First-principles data

Task: estimate the RPBE on rescaled PBEsol geometries result for the (5 0 1) face of Ir (iridium) (Fm-3m) (miscut from (100), without reconstruction) (remark: not checked against measurements).
Answer: surface energy 2.75 J m⁻²

Q: What does r²SCAN-D4//ωB97X-D3(BJ) give for the gas-phase dissociative electron attachment e⁻ + RhF(CO)3 → Rh(CO)3⁻ + F (remark: not checked against measurements)?
A: The E_th (thermochemical, 0 K) is 1.79 eV.

Task: estimate the r²SCAN+rVV10 result for aniline adsorbed on clean copper (111) surface (surface cell area 0.88 nm²).
Answer: minimum interatomic distance between N of the adsorbed molecule and Cu of the substrate surface 2.21 angstrom and total Bader charge of the adsorbed molecule 0.06 e

Task: estimate the optB88-vdW//rev-vdW-DF2 result for the reaction CH2CO* → CHCO* + H* on Pt(111) (remark: not checked against measurements).
Answer: surface reaction energy ΔE, each adsorbate in its own cell 0.07 eV